First-principles data

Formula; Symmetry; Case; Method; Remark; Result
K₂CdGeSe₄; I4̄2m; -; r2SCAN; without LO-TO splitting; highest-frequency Γ mode without LO–TO splitting 273 1/cm
Co₂TiAl; P4/mmm; -; GAM; -; calculated band gap 0.00 eV
Si₂I; R3̄m; -; rev-vdW-DF2; -; "min. optical phonon freq. at Γ (imag. as negative) 24.63 1/cm; κ_l,avg (300 K) 13.34 W/(m·K); lattice thermal conductivity perpendicular to the c axis at 300 K 19.42 W/(m·K); mean κ_lat of the monoisotopic crystal at T = 300 K 13.68 W/(m·K)"
Mg2CdZn3Se6; P3m1; on the lattice of Mg2CdZn3S6; HLE17; -; calculated band gap 2.61 eV
VMo₇; P4/mmm; -; SevenNet-0 (machine-learned potential); -; formation enthalpy -0.03 eV/atom
MgAgAl4; C2/m; +2.4% biaxial strain in the (001) plane, other dimensions held; SCAN; -; electronic density of states near the Fermi level (within about 0.2 eV) 0.364 states/eV per atom
HgCd₂S₂Te; P3m1; -; HSE06; -; formation enthalpy -0.54 eV/atom
Be₂Zn₃SSe₄; R3m; -; PBEsol; -; static dielectric constant κ 9.1
Y₂CS; R3m; -; PET-OMAD-S (machine-learned potential); -; volume per atom 18.5 Å³ per atom
NaLaTiO₄; P4/nmm; -; SOGGA11; -; "⟨ε_∞⟩ 4.469; zero-frequency electronic refractive index (directional average) 2.114; Δn (n_e − n_o) -0.172"
AlVCl₆; R3̄; -; PET-OMat-S (machine-learned potential); -; compression modulus 33 GPa
Y2InSbTe6; Cm; -; LDA; -; volume per atom 31.9 Å³ per atom